First-principles data

formula; system; method; calculated width of the largest electronic gap close to E_F [eV]; calculated HOMO-LUMO gap [eV]
WMoTe4; Cr substituting for W in a sheet, 1 in 6; DFT (PBEsol); 0.927; 0.927